## additional lanthanum atom in the amorphous Si4O5N2 matrix, Fermi level at mid-gap
DD-PBE0 on r2SCAN geometries results
remark: not checked against measurements; a learned potential made the glass
most stable charge state: 1 e